Simulation summary

compound; case; functional; remark; E_t − E_v (-1/-2), a-Si₃N₄ [eV]; E_t − E_v (-2/-3), a-Si₃N₄ [eV]
N_i point defect near the SiO₂-on-Si₃N₄ interface; 1.7 Å deep in the amorphous SiO₂ measured from interface #1, number of Si bonds 3 for charge +1 e and 2 for charge -3 e; TASK; "one site in one model; a metastable level in HSE06; includes a wider rearrangement of the stack; the defect moves or rebonds away from this site; not converged with the cell's size; its depth differs with its charge; the same calculation in HSE06 missed its lab check"; 0.81; 1.26